Simulation summary

abstraction reaction Ti(CH3)Cl3 + O → Ti(CH2)Cl3 + OH in the gas phase
functional: ωB97M-V//ωB97X-D3(BJ)
Eckart-barrier tunneling enhancement factor at the highest saddle point at 100 °C: 6.2
Eckart-barrier tunneling enhancement factor at the highest saddle point at 200 °C: 3.1
Eckart-barrier tunneling enhancement factor at the highest saddle point at 300 °C: 2.2
Eckart-barrier tunneling enhancement factor at the highest saddle point at 400 °C: 1.8

vapor-phase conversion of TiBr4 to Ti(CH3C(O)O)Br3 by protonolysis with CH3C(O)OH (byproduct HBr)
functional: ωB97M-V//ωB97X-D3(BJ)
Eckart-barrier tunneling enhancement factor at the highest saddle point at 100 °C: 1
Eckart-barrier tunneling enhancement factor at the highest saddle point at 200 °C: 1
Eckart-barrier tunneling enhancement factor at the highest saddle point at 300 °C: 1
Eckart-barrier tunneling enhancement factor at the highest saddle point at 400 °C: 1

gas-phase abstraction Pt(CH3)2(cod) + Br → Pt(cyclo[CH2CH2CHCHCH2CHCHCH])(CH3)2 + HBr, cod: 1,5-cyclooctadiene
functional: ωB97M-V//ωB97X-D3(BJ)
Eckart-barrier tunneling enhancement factor at the highest saddle point at 100 °C: 1
Eckart-barrier tunneling enhancement factor at the highest saddle point at 200 °C: 1
Eckart-barrier tunneling enhancement factor at the highest saddle point at 300 °C: 1
Eckart-barrier tunneling enhancement factor at the highest saddle point at 400 °C: 1

the gas-phase insertion VOCl3 + SiCl2 → VO(SiCl3)Cl2
functional: ωB97M-V//ωB97X-D3(BJ)
Eckart-barrier tunneling enhancement factor at the highest saddle point at 100 °C: 0.99
Eckart-barrier tunneling enhancement factor at the highest saddle point at 200 °C: 0.99
Eckart-barrier tunneling enhancement factor at the highest saddle point at 300 °C: 0.99
Eckart-barrier tunneling enhancement factor at the highest saddle point at 400 °C: 0.99

abstraction reaction Ga(C2H5)3 + O → Ga(CH3CH)(C2H5)2 + OH in the gas phase
functional: ωB97M-V//ωB97X-D3(BJ)
Eckart-barrier tunneling enhancement factor at the highest saddle point at 100 °C: 1
Eckart-barrier tunneling enhancement factor at the highest saddle point at 200 °C: 1
Eckart-barrier tunneling enhancement factor at the highest saddle point at 300 °C: 1
Eckart-barrier tunneling enhancement factor at the highest saddle point at 400 °C: 1

gas-phase proton-transfer reaction W(CH3)5Cl + HCl → W(CH3)4Cl2 + CH4
functional: ωB97M-V//ωB97X-D3(BJ)
Eckart-barrier tunneling enhancement factor at the highest saddle point at 100 °C: 1.1
Eckart-barrier tunneling enhancement factor at the highest saddle point at 200 °C: 1.1
Eckart-barrier tunneling enhancement factor at the highest saddle point at 300 °C: 1
Eckart-barrier tunneling enhancement factor at the highest saddle point at 400 °C: 1

abstraction TaCl5(g) + GeH3(g) → TaCl4(g) + GeH3Cl(g)
functional: ωB97M-V//ωB97X-D3(BJ)
Eckart-barrier tunneling enhancement factor at the highest saddle point at 100 °C: 1
Eckart-barrier tunneling enhancement factor at the highest saddle point at 200 °C: 1
Eckart-barrier tunneling enhancement factor at the highest saddle point at 300 °C: 1
Eckart-barrier tunneling enhancement factor at the highest saddle point at 400 °C: 1

the gas-phase ligand exchange MoH(O)2Cl + AlH3 → MoH2(O)2 + AlH2Cl
functional: ωB97M-V//ωB97X-D3(BJ)
Eckart-barrier tunneling enhancement factor at the highest saddle point at 100 °C: 1
Eckart-barrier tunneling enhancement factor at the highest saddle point at 200 °C: 1
Eckart-barrier tunneling enhancement factor at the highest saddle point at 300 °C: 1
Eckart-barrier tunneling enhancement factor at the highest saddle point at 400 °C: 1

the gas-phase ligand exchange MoF5 + SiH2I2 → MoF4I + SiH2FI
functional: ωB97M-V//ωB97X-D3(BJ)
Eckart-barrier tunneling enhancement factor at the highest saddle point at 100 °C: 1
Eckart-barrier tunneling enhancement factor at the highest saddle point at 200 °C: 1
Eckart-barrier tunneling enhancement factor at the highest saddle point at 300 °C: 1
Eckart-barrier tunneling enhancement factor at the highest saddle point at 400 °C: 1

the gas-phase protolysis In(CH3)3 + HN(CH3)2 → In(N(CH3)2)(CH3)2 + CH4
functional: ωB97M-V//ωB97X-D3(BJ)
Eckart-barrier tunneling enhancement factor at the highest saddle point at 100 °C: 6.7
Eckart-barrier tunneling enhancement factor at the highest saddle point at 200 °C: 2.9
Eckart-barrier tunneling enhancement factor at the highest saddle point at 300 °C: 2
Eckart-barrier tunneling enhancement factor at the highest saddle point at 400 °C: 1.7

homogeneous gas-phase ligand exchange Sn(N(CH3)2)4 + SiH2Cl2 → Sn(N(CH3)2)3Cl + SiH2ClN(CH3)2
functional: ωB97M-V//ωB97X-D3(BJ)
Eckart-barrier tunneling enhancement factor at the highest saddle point at 100 °C: 1
Eckart-barrier tunneling enhancement factor at the highest saddle point at 200 °C: 1
Eckart-barrier tunneling enhancement factor at the highest saddle point at 300 °C: 1
Eckart-barrier tunneling enhancement factor at the highest saddle point at 400 °C: 1

the gas-phase silylation NbBr5 + Si2Cl6 → Nb(SiCl3)Br4 + SiBrCl3
functional: ωB97M-V//ωB97X-D3(BJ)
Eckart-barrier tunneling enhancement factor at the highest saddle point at 100 °C: 1
Eckart-barrier tunneling enhancement factor at the highest saddle point at 200 °C: 1
Eckart-barrier tunneling enhancement factor at the highest saddle point at 300 °C: 1
Eckart-barrier tunneling enhancement factor at the highest saddle point at 400 °C: 1